First-principles data

With HISS, we obtain for Zr3Ru2NiGa3 (space group P-62m) a calculated bandgap of 0.00 eV. With DFT (PBEsol), we obtain for tetragonal AuLiO2Te2Y2 (space group P-4m2) (under uniaxial strain of +2.4% in the [100] direction, other dimensions fixed) a calculated Eg^dir of 1.115 eV. Calculations on rhombohedral FeNb2V3 (space group R-3m) with HSE06 hybrid DFT yield a calculated bandgap of 0.00 eV. With vdW-DF-cx, we obtain for cubic Cs2F6NaTl (space group Fm-3m) a lowest optical-branch frequency at the BZ center (negative for an imaginary mode) of 55.73 cm^-1. Calculations on monoclinic Br4CaGe (space group C2/m) (at the lattice parameters of CaGeCl4) with vdW-DF2 (remark: without LO-TO splitting) yield a highest phonon wavenumber at q = 0 (without LO–TO splitting) of 241 cm^-1. Calculations on rhombohedral Al3CoTa2 (space group R-3m) (uniaxial strain ε = -0.5% along [11-20]) with SevenNet-l3i5 (machine-learned potential) (remark: without LO-TO splitting) yield a highest phonon wavenumber at q = 0 (without LO–TO splitting) of 595 cm^-1. Calculations on tetragonal MgPbYZn2 (space group I-4m2) with HSE06 hybrid DFT (remark: without LO-TO splitting) yield a highest phonon wavenumber at q = 0 (without LO–TO splitting) of 255 cm^-1. Experimentally, unstrained Sc2Ge2O7 (C2/m) has a refractive index of 1.847. With HSE06+BSE, we obtain for thortveitite-type scandium digermanate ((100) biaxial strain, ε = +1.5%) a lowest direct exciton binding energy of 0.910 eV, an optical gap (lowest bright exciton) of 5.379 eV and a RI at 589 nm (incl. excitons) of 1.956.